compound; theory; remark; reaction threshold energy from thermochemistry at 0 K [eV]
the gas-phase dissociative electron attachment e⁻ + PH2Me → PH2 + CH3⁻; CCSD(T)//ωB97X-D3(BJ); not checked against measurements; 2.92
gas-phase dissociative ionization e⁻ + MoCpCl2 → MoCpCl⁺ + Cl + 2 e⁻; B2GP-PLYP-D3(BJ)//ωB97X-D3(BJ); not checked against measurements; 10.37